First-principles data

[r2SCAN+rVV10] α-cristobalite SiO2(101) surface with 4.9 single silanol groups per nm², band of the O-H stretch of hydrogen-bonded OH bonded to Si (one mode per cell) at the reacting site after the step O-H* + Ru(EtCp)(dmpd) → O-Ru(EtCp)* + Hdmpd (dmpd = 2,4-dimethylpentadienyl), supercell cross-section 1.6 nm² (remark: such values missed their lab check in r2SCAN+rVV10; the product may have lower forms; rough for a hydrogen-bonded group): anharmonic frequency (Morse estimate) = 3279 cm⁻¹